{"formula": "Hf2TiC3", "sg": "P-3m1", "xc": "r2SCAN meta-GGA", "bare Drude plasma energy [eV]": 3.73, "energy of the lowest-lying plasmon [eV]": 21.98, "fraction of incident sunlight absorbed by an opaque specimen [%]": 51, "fraction of daylight transmitted by a 10-nm-thick film [%]": 32, "bandwidth of hyperbolic dispersion [eV]": 0.00, "⟨ε_2^inter⟩ (800–2500 nm)": 25}
{"formula": "Sc2Ti2O7 (scandium titanium oxide)", "sg": "C2/m", "xc": "r2SCAN meta-GGA", "average partial charge on scandium by Bader partitioning [e]": 2.14, "average partial charge on titanium by Bader partitioning [e]": 2.30, "average partial charge on oxygen by Bader partitioning [e]": -1.27}
{"formula": "intermetallic SrPd2Bi2", "sg": "P4/nmm", "xc": "r2SCAN+rVV10", "E_form [eV/atom]": -0.63}
{"formula": "Rb3LiCe2S6", "sg": "C2/m", "xc": "r2SCAN+rVV10", "electron density-of-states effective mass [m₀]": 25, "conduction band effective density of states N_c at 300 K [cm⁻³]": 3.2e+21, "spacing of the two lowest CBs [eV]": 0.00, "effective hole mass [m₀]": 3.3, "hole DOS effective mass [m₀]": 10, "300 K effective density of valence-band states N_V [cm⁻³]": 8.5e+20}
{"formula": "intermetallic Ba5SrIn3", "sg": "P63/mcm", "xc": "r2SCAN meta-GGA", "average partial charge on barium by Bader partitioning [e]": 0.94, "average partial charge on strontium by Bader partitioning [e]": 1.15, "average partial charge on indium by Bader partitioning [e]": -1.95}
{"formula": "Tl3Y3HfS8 (thallium yttrium hafnium sulfide)", "sg": "R-3m", "xc": "r2SCAN+rVV10", "S 3p-band center vs. VBM (occupied states) [eV]": -2.59}
{"formula": "intermetallic WNi6Ir", "sg": "Fmmm", "xc": "r2SCAN meta-GGA", "total DOS at the Fermi energy calculated with SOC [per eV per atom]": 0.90, "spin-orbit-corrected cohesive energy E_coh [eV/atom]": 5.17}
{"formula": "intermetallic Ni6CuZn2", "sg": "C2/m", "xc": "r2SCAN meta-GGA", "elastic stiffness constant C44 [GPa]": 116, "elastic stiffness constant C55 [GPa]": 67.5, "elastic stiffness constant C66 [GPa]": 119, "elastic stiffness constant C15 [GPa]": 40.2, "elastic stiffness constant C25 [GPa]": -4.3, "elastic stiffness constant C35 [GPa]": -35.5}
{"formula": "C12H12BN8O4PbRe", "sg": "P-1", "xc": "r2SCAN+rVV10", "principal EFG component V_zz at the B site [×10²¹ V/m²]": -0.153, "B quadrupolar asymmetry parameter η_Q": 0.58, "magnitude of C_Q(B) [MHz]": 0.150, "highest-frequency B NQR line [MHz]": 0.079}
{"formula": "intermetallic Ti3Nb3Al2", "sg": "Pmmm", "xc": "r2SCAN meta-GGA", "DOS(E_F) [per eV per atom]": 0.78}
{"formula": "VTeS", "sg": "C2/m", "xc": "r2SCAN+rVV10", "shortest V–S distance [Å]": 2.33, "shortest V–Te distance [Å]": 2.76}
{"formula": "BiHfIrO6 (bismuth hafnium iridium oxide)", "sg": "P-31c", "xc": "r2SCAN meta-GGA", "saturation magnetic polarisation J_s [T]": 0.19, "spin polarization ratio at the Fermi level [%]": -99}
{"formula": "intermetallic CrRh4ZnGa2", "sg": "P4/mmm", "xc": "r2SCAN meta-GGA", "average partial charge on chromium by Bader partitioning [e]": 1.00, "average partial charge on rhodium by Bader partitioning [e]": -0.66, "average partial charge on zinc by Bader partitioning [e]": 0.50, "average partial charge on gallium by Bader partitioning [e]": 0.58}
{"formula": "Cu5Au4", "sg": "P-1", "xc": "r2SCAN meta-GGA", "computed band gap E_g [eV]": 0.00}
{"formula": "Sc6Ge2As3Te", "sg": "C2/m", "xc": "r2SCAN meta-GGA", "interband part of Im ε(ω) at a photon energy of 3 eV": 13, "interband part of Im ε(ω) at a photon energy of 5 eV": 8.1}
{"formula": "Fr2NaVCl6 (francium sodium vanadium chloride)", "sg": "Fm-3m", "xc": "r2SCAN+U+rVV10", "3d orbital population per V atom (occupied states)": 3.3, "V 3d-band center vs. VBM (occupied states) [eV]": -1.82, "3p orbital population per Cl atom (occupied states)": 5.6, "Cl 3p-band center vs. VBM (occupied states) [eV]": -2.04}